DFT results

cubic Rh (space group Fm-3m), Mn impurity on the (111) surface, surface: vicinal (332) (unreconstructed), step: B (close-packed, triangular microfacet), terrace width: 12.3 Å, line density: 1 Mn/8.0 Å of step, site: substitutional Mn_Rh (top layer, mid-terrace); LDA on rescaled PBEsol geometries; local magnetic moment on Mn 3.2 μ_B
Mo2C (space group Pbcn), Mn migration by the interstitial mechanism, axes a < c < b; PBEsol on r2SCAN geometries; μ(Mn) in the lowest-energy state 0 μ_B